r2SCAN+rVV10 predicts that an F atom (bonded to Mo; one of 3 alike) of intact adsorbed MoF6 on Ru(0001), with a quarter layer of O in hcp hollows (2×2) (coverage 0.99 per nm²) (remark: partly dissociated, with a bond stretched by over 18%) has a F-Mo bond distance of 1.85 angstrom and a height above the topmost non-hydrogen atom of the adsorbate-free surface of 2.5 angstrom.
r2SCAN+rVV10 predicts that an F atom (bonded to Mo; one of 6 alike) of gaseous molybdenum hexafluoride (MoF6) (isolated molecule) has a F-Mo bond distance of 1.83 angstrom.
r2SCAN+rVV10 gives an F atom (in F5Mo; bonded to Mo, and to Hf of the surface; one of 2 alike) of the adsorbed product of the step MoF6 → MoF5* + F* on bare, unpassivated (-111) surface of the monoclinic polymorph of HfO2 (coverage 0.76 per nm²) (remark: the product may have lower forms) a F-Mo bond distance of 2.09 angstrom, a F(adsorbate)-Hf(surface) bond distance of 2.08 angstrom and a height above the topmost non-hydrogen atom of the adsorbate-free surface of 0.7 angstrom.
r2SCAN+rVV10 gives an F atom (in F4Mo; bonded to Mo, and to Mo of the surface; one of 3 alike) of reacted MoF6 (split into F4Mo (on Mo) and 2 × F (on Mo)) on clean (110) surface of molybdenum (coverage 0.89 per nm²) (remark: other products may be lower) a F-Mo bond distance of 2.01 angstrom, a F(adsorbate)-Mo(surface) bond distance of 2.18 angstrom and a height above the topmost non-hydrogen atom of the adsorbate-free surface of 2.3 angstrom.